Computed values

Within BLYP, IrCu<sub>2</sub>Ga (space group P4/mmm) is found to have a ΔH<sub>f</sub> of -0.14 eV atom⁻¹.
3R-NbSe2 (space group R3m) (-1% biaxial strain in the (0001) plane) was studied in DFT-LDA, where its calculated energy band gap equals 0.00 eV. Measurements on unstrained NbSe2 (P63/mmc) find a band gap of 0 eV (a metal, no gap).
ordered Ta<sub>0.5</sub>Nb<sub>0.5</sub>Si<sub>0.5</sub>Ge<sub>0.5</sub> (space group Pmm2) was studied in r2SCAN-L, where its volume per atom equals 16.6 A^3/atom.
calcite-type cadmium carbonate (at 6 GPa) was studied in r²SCAN, where its a-axis length equals 4.936 Å, its unit-cell parameter c equals 15.61 Å, its D<sub>calc</sub> equals 5.218 g cm⁻³, its mean nearest-neighbour (NN) spacing equals 1.481 Å, its shortest Cd–neighbor distance in the first coordination shell equals 2.262 Å and its distance from Cd to its farthest first-shell neighbor equals 2.262 Å. Experiment gives CdCO3 (calcite type (otavite), R-3c) at ambient pressure a density of 5.0265 g/cm³ (299 K, X-ray diffraction). Experiment gives CdCO3 (calcite type, R-3c) at ambient pressure a = 4.923, c = 16.287 Å.